First-principles data

Within r2SCAN meta-GGA, TiCo4Ni5 [Cmmm] (remark: the magnetic order is undecided) is found to have a magnetic moment per atom of 0.9 μB/atom. Within r2SCAN meta-GGA, Ca$_5$In$_2$Te$_6$ [R$\bar{3}$m] is found to have a magnetic moment per atom of 0.0 μB/atom. Within r²SCAN+rVV10, FrCu$_7$ [C2/m] is found to have a magnetic moment per atom of 0.0 μB/atom. Within HSE06+D3, Cs$_8$TaNbAs$_2$S$_6$ [R3] is found to have a magnetic moment per atom of 0.0 μB/atom.